First-principles data

crystal  system  functional  ε∞ (scissor-corrected to the HSE06 gap)  static dielectric constant ε0 with a scissor correction to the HSE06 gap
wurtzite AlP  carriers: electrons  PBEsol, with the gap widened to HSE06's  7.5  9.8